We ran r²SCAN+rVV10//rev-vdW-DF2 on the reaction HCOOH* → CHOH* + O* on Ru(0001) precovered with 1.9 chd per nm² (1.59 nm² cell, chd: 1,3-cyclohexadiene) (remark: the same calculation in rev-vdW-DF2 missed its lab check on clean surfaces' barriers; the clean surface's cell may differ in width) and found that its transition-state destabilisation relative to the clean surface, both energies referenced to the gas (positive = less stable) is 0.26 eV.

We ran rev-vdW-DF2 on the reaction Rh(C2H4)2(acac)* → Rh(C2H4)2* + acac* on Rh(111) precovered with 15.9 Zn per nm² (1.57 nm² cell, acac: acetylacetonate) (remark: this method missed its lab check on clean surfaces' barriers; DFT didn't follow the whole path; it binds differently on the clean surface) and found that its transition-state destabilisation relative to the clean surface, both energies referenced to the gas (positive = less stable) is 1.88 eV.